| Crystal | Symmetry | Functional | Refractive index for 589 nm light polarised parallel to the b-axis | Real part of the refractive index at 589 nm with the electric field 20° off the a axis | 589 nm refractive index for polarization 37° off the c-axis |
|---|---|---|---|---|---|
| monoclinic BiS4ScTl2 | P2/m, #10 | r2SCAN+rVV10 shifted to the HSE06 gap | 3.73 | 3.72 | 3.94 |